First-principles data

formula  symmetry  functional  remark  result
Ba4Ir  Cmmm  r2SCAN+rVV10  -  electron occupation of the 5p subshell per barium atom 6.0; occupied Ba 5p band centre relative to E_F -14.14 eV; electron occupation of the 5d subshell per iridium atom 8.8; occupied Ir 5d band centre relative to E_F -1.92 eV
CuNiHfSi2  I-4m2  r2SCAN meta-GGA  -  CIELAB lightness L* 76; a* 1; b* value 3; metric chroma C*_ab 3
PtTe5  P2/m  r2SCAN+rVV10  -  unscreened Drude plasma frequency ħω_p 2.85 eV; minimum unscreened plasma energy over polarizations 1.46 eV; lowest plasmon energy 17.92 eV; localized surface plasmon resonance quality factor −ε_1/ε_2 at 633 nm 0.53; fraction of incident sunlight absorbed by an opaque specimen 33 %; daylight transmittance of a 10 nm film 17 %
Sn2PtRh2  Cmc21  r2SCAN meta-GGA  -  Re(ε) at 633 nm 1.6; ε″(633 nm) 22
TiSb2  I4/mcm  r2SCAN meta-GGA  metallic, and in good metals electrons carry most of the heat  electronic heat conductivity λ_e at 300 K by the Wiedemann–Franz–Lorenz law 14 W/(m·K); K/G 1.71; longitudinal elastic wave velocity (v_l) 4.75 km s⁻¹; shear-wave speed c_s 2.73 km s⁻¹; mean sound velocity v_m 3.03 km s⁻¹; Debye temperature θ_D 323 K; minimum lattice contribution to the thermal conductivity 0.73 W/(m·K)
NdRbTeSe  R3m  r2SCAN+rVV10  -  average volume per atom 35.4 A^3/atom
Rh7Y4Ge6  Im-3m  r2SCAN meta-GGA  -  electron occupation of the 4p subshell per germanium atom 2.8; occupied Ge 4p band centre relative to E_F -3.23 eV
Rh2MoV3  Cmmm  r2SCAN meta-GGA  -  formation energy -0.27 eV per atom